Task: estimate the DFT (PBEsol) result for InGa2AlP4 (P3m1) (on the lattice of InGa2AlAs4).
Answer: lowest optical phonon at the zone centre (negative if imaginary) 55.13 cm⁻¹

Task: estimate the DFT (PBEsol) result for Ba2LiO2Br (R-3m, rhombohedral) (on the lattice of Sr2LiO2Br).
Answer: lowest optical phonon at the zone centre (negative if imaginary) 44.19 cm⁻¹, mean electronic relative permittivity 3.747, long-wavelength refractive index (mean over directions) 1.936 and birefringence (extraordinary less ordinary index) -0.166